DFT results

When Ti_3 on hydroxylated monoclinic HfO$_2$($\bar{1}$11), terminal OH density 2.3 nm⁻², bridging OH density 2.3 nm⁻² (lowest-energy structure found, surface reactions included) is calculated with r2SCAN+rVV10 (remark: it reacts with the surface, and a lower structure may well be missing), the shortest Ti-Ti distance within the cluster is 2.64 Å, the shortest distance to a surface O atom is 1.89 Å, the net Bader charge on the cluster is 2.87 e, the net Hirshfeld spin moment on the cluster is 1.6 μB and the adhesion energy against the free cluster frozen in this shape (positive if bound) is 9.11 eV.